At the r2SCAN+rVV10 level, the band of the O-H stretch of hydrogen-bonded OH bonded to two Al (2 modes per cell) at the reacting site before the step O-H* + HfI4 → O-HfI3* + HI on α-Al<sub>2</sub>O<sub>3</sub>(0001) (hydroxylated, bridging OH: 15.3 nm⁻²) (cell area 1.4 nm²) (remark: such values missed their lab check in r2SCAN+rVV10) shows an intensity-weighted ⟨ν̃_harm⟩ of 3581 cm^-1 and a harmonic frequency with H replaced by D of 2606 cm^-1.
At the PBE0-D3(BJ)//ωB97X-D3(BJ) level, the ionizing collision of an electron with a free ZrF<sub>2</sub>Cl<sub>2</sub> molecule producing ZrF<sub>2</sub>Cl + Cl⁺ + 2e (remark: not checked against measurements) shows a thermodynamic threshold energy at 0 K of 17.94 eV.
At the LAK on r2SCAN geometries level, an In atom (neighbours O at 2.19, 2.24, 2.24, 2.33 and 2.64 Å; H at 2.37 Å; nearest metal Ga at 2.86 Å; 2.2 Å from the defect) with the most spin in its sphere at an O vacancy holding one H (charge 0; as H on metal; the missing O was bonded to 2 In, 1 Ga and 1 Zn; nearest metals Zn at 1.9 Å, Ga at 2.0 Å, In at 2.1 Å, In at 2.2 Å and Ga at 3.7 Å) in amorphous indium gallium zinc oxide with an atomic ratio of In:Ga:Zn = 3:1:2 (remark: a learned potential made the glass; it may ionize in a larger cell; this form is never the stable one in HSE06) shows a site-projected s spin magnetisation (PAW sphere) of 0.207 electrons, a p spin population ρ<sub>p</sub> inside the atom's PAW sphere of 0.075 electrons and a l = 2 spin population in the atom's PAW augmentation sphere of -0.001 electrons.
At the r2SCAN-D4/SMD//B3LYP-D4 with 12 explicit outer waters level, the aqueous equilibrium [Pt(H2O)4]²⁺ + C5H7O2⁻ ⇌ [Pt(C5H7O2)(H2O)2]⁺ + 2 H2O (ligand, in any protonation state: acetylacetonate) (remark: the same calculation in ωB97M-V/SMD missed its lab check; the method's mean absolute error on like measurements is 1.9 log units) shows a log stability constant (log₁₀ K) at 25 °C of 15.7.
At the PBEsol on HSE06 geometries level, the Mg–vacancy complex (MgGa–VGa) in wurtzite gallium nitride [P6<sub>3</sub>mc, No. 186] (charge -1, spin 3/2, about C1 symmetry, nucleus: N with 3 Ga at 1.93 Å, 3.51 Å from the atom with the most spin) shows an isotropic part of the nitrogen-14 hyperfine tensor of 7.94 MHz, a ¹⁴N anisotropic hyperfine constant b (A∥ = a + 2b) of 9.30 MHz, a ¹⁴N NQCC of 2.23 MHz and a site spin magnetisation (Voronoi-cell integration) of 0.623 electrons.
At the LAK on r2SCAN geometries level, an O atom (bonded to 1 In, 2 Ga and 1 Zn at 1.91 to 2.15 Å) in non-crystalline InGaZnO<sub>4</sub> formed by cooling at 270 kelvin per picosecond (pristine structure from quench run 6) (remark: such values missed their lab check; a learned potential made the glass) shows an electric quadrupole coupling constant C_Q of the O-17 nucleus of -2.49 MHz.
According to a mean-field microkinetic model on RPBE//rev-vdW-DF2 (worse than guessing on published processes), thermal ALD of TiAl on Al-terminated γ-TiAl(110) from Ti(C6H6)2, then Al(N(CH3)2)3, then H2 (doses: 10 Pa for 2 s then 100 Pa for 10 s then 100 Pa for 10 s, with 5 s purges) (remark: this model missed its lab check; the model has no sink for the precursor's carbon, so any that stays limits growth; saturation is unsure, as dense layers rebuild the surface; no growth of TiAl, with solid TiC favoured; that may be false, as this functional puts deposition too far uphill) has a net Al gain per ALD cycle at a substrate temperature of 100 °C of 0.00 atoms/nm², a net Ti gain per ALD cycle at a substrate temperature of 100 °C of 0.00 atoms/nm², a net Al gain per ALD cycle at a substrate temperature of 300 °C of 0.00 atoms/nm² and a net Ti gain per ALD cycle at a substrate temperature of 300 °C of 0.00 atoms/nm².
At the PBEsol on HSE06 geometries level, a S-on-O substitution (SO) in bixbyite indium(III) oxide (charge +1, spin 1/2, about C1 symmetry, nucleus: In with 5 O at 2.09 to 2.22 Å and 1 S at 2.81 Å, 2.81 Å from the atom with the most spin) (remark: this charge is never the stable one; the isotropic part lacks core polarization) shows a Fermi contact hyperfine parameter a of ¹¹⁵In of -1.58 MHz and an anisotropic ¹¹⁵In hyperfine interaction constant b (A∥ = a + 2b) of 8.17 MHz.